| Formula | Symmetry | System | Theory | Remark | Result |
|---|---|---|---|---|---|
| monoclinic yttrium niobate (YNbO4) | P21, no. 4 | (001)-plane biaxial strain: -3%, cell clamped out of plane | DFT (r2SCAN) | - | nearest-neighbor distance averaged over all atoms 2.016 Å; minimum distance from O to its nearest neighbors 1.946 Å; longest O–X distance (X = first-shell neighbor) 2.381 Å |
| rhombohedral aluminium telluride (Al2Te3) | R3, no. 146 | under +1.5% shear between [1-100] and [0001] | DFT-PBE | - | nearest-neighbor distance averaged over all atoms 2.602 Å; minimum distance from Te to its nearest neighbors 2.537 Å; longest Te–X distance (X = first-shell neighbor) 3.016 Å |
| B20 cobalt monosilicide | - | under +1.5% shear between [001] and [110] | DFT-PBE | - | nearest-neighbor distance averaged over all atoms 2.316 Å; minimum distance from Co to its nearest neighbors 2.303 Å; longest Co–X distance (X = first-shell neighbor) 2.749 Å |
| SnSi3Ge4 | Amm2 | -3% biaxial strain in the (001) plane, other dimensions held | DFT-PBE | - | nearest-neighbor distance averaged over all atoms 2.404 Å; minimum distance from Ge to its nearest neighbors 2.355 Å; longest Ge–X distance (X = first-shell neighbor) 2.562 Å |
| orthorhombic SrPbRu2O6 | Amm2, no. 38 | (001)-plane biaxial strain: +2.4%, cell clamped out of plane | DFT-PBEsol | - | nearest-neighbor distance averaged over all atoms 2.114 Å; minimum distance from Ru to its nearest neighbors 1.961 Å; longest Ru–X distance (X = first-shell neighbor) 2.067 Å |
| Mo4Se7S | - | sheet, +1% biaxial strain in its plane | DFT-PBEsol | - | nearest-neighbor distance averaged over all atoms 2.479 Å; z_max − z_min of the atomic positions 3.352 Å; minimum distance from Mo to its nearest neighbors 2.397 Å; longest Mo–X distance (X = first-shell neighbor) 2.527 Å |
| monoclinic Bi4AsO4I | C2/m, no. 12 | +2.25% [100] uniaxial strain, lateral dimensions fixed | DFT-PBEsol | - | nearest-neighbor distance averaged over all atoms 2.463 Å; minimum distance from O to its nearest neighbors 2.236 Å; longest O–X distance (X = first-shell neighbor) 2.407 Å |
| SrHfO3 | R3m | - | DFT-PBEsol | doubtful | nearest-neighbor distance averaged over all atoms 2.185 Å |
| monoclinic CdZnNb2S7 | C2, no. 5 | (001)-plane biaxial strain: +1.5%, cell clamped out of plane | DFT-PBEsol | - | nearest-neighbor distance averaged over all atoms 2.294 Å; minimum distance from S to its nearest neighbors 2.201 Å; longest S–X distance (X = first-shell neighbor) 2.628 Å |
| monoclinic ordered Ge0.125Si0.875C | Cm, no. 8 | cell parameters taken from SnSi7C8 | DFT (r2SCAN) | - | nearest-neighbor distance averaged over all atoms 1.913 Å; average distance from the Ge site to its 4 nearest neighbors 1.980 Å |
| monoclinic Sc5AlN6 | C2/m, no. 12 | +1% [100] uniaxial strain, lateral dimensions fixed | DFT-PBE | - | nearest-neighbor distance averaged over all atoms 2.198 Å; minimum distance from Sc to its nearest neighbors 2.208 Å; longest Sc–X distance (X = first-shell neighbor) 2.323 Å |
| PbO | - | sheet, on the lattice of SnO | DFT-PBE | - | nearest-neighbor distance averaged over all atoms 2.305 Å; z_max − z_min of the atomic positions 2.525 Å; average distance from the Pb site to its 4 nearest neighbors 2.305 Å |
| trigonal Ti2CN | P-3m1, no. 164 | cell parameters taken from Zr2CN | DFT-PBE | - | nearest-neighbor distance averaged over all atoms 2.317 Å; average distance from the Ti site to its 6 nearest neighbors 2.331 Å |
| orthorhombic RuCuAl4 | Cmmm, no. 65 | (100)-plane biaxial strain: +2%, cell clamped out of plane | DFT (LDA) | - | nearest-neighbor distance averaged over all atoms 2.571 Å; minimum distance from Cu to its nearest neighbors 2.553 Å; longest Cu–X distance (X = first-shell neighbor) 3.166 Å |
| orthorhombic TiMo2 | Fmmm, no. 69 | +2% [010] uniaxial strain, lateral dimensions fixed | DFT-PBE | - | nearest-neighbor distance averaged over all atoms 2.690 Å; minimum distance from Ti to its nearest neighbors 2.740 Å; longest Ti–X distance (X = first-shell neighbor) 2.813 Å |
| NaCl-type cesium fluoride | - | (001)-plane biaxial strain: +3%, cell clamped out of plane | DFT-PBEsol | - | nearest-neighbor distance averaged over all atoms 2.972 Å; minimum distance from F to its nearest neighbors 2.972 Å; longest F–X distance (X = first-shell neighbor) 3.061 Å |